First-principles data

antifluorite Li2O by PBEsol-1/2 → direct–fundamental bandgap difference ΔE_g (PBEsol-1/2) 0.33 eV